crystal & space group & theory & mean Bader charge (Ti) [e] & mean Bader charge (Nb) [e] \\
\hline
TiNb10 & C2/m & DFT-r2SCAN & 0.94 & -0.09 \\